Calculated properties

Re substituting for Zr in amorphous Ru50Zr50, mean over sites / RPBE on r2SCAN geometries (remark: the same calculation in r2SCAN missed its lab check; a learned potential made the glass; only 1 site gave a value; sites were chosen for an easy hop of the host's atom) / vacancy-hop activation energy relative to Zr self-diffusion (migration barrier difference minus binding energy) 0.50 eV
Ti substituting for Zr in amorphous Cu50Zr50, mean over sites / r²SCAN (remark: this method missed its lab check; a learned potential made the glass; the electronic state varies in some hops; only 1 site gave a value; sites were chosen for an easy hop of the host's atom) / vacancy-hop activation energy relative to Zr self-diffusion (migration barrier difference minus binding energy) 0.47 eV
Pt substituting for Zr in amorphous Ru50Zr50, mean over sites / RPBE on r2SCAN geometries (remark: the same calculation in r2SCAN missed its lab check; a learned potential made the glass; some hops end in hardly any well; only 1 site gave a value; sites were chosen for an easy hop of the host's atom) / vacancy-hop activation energy relative to Zr self-diffusion (migration barrier difference minus binding energy) 0.04 eV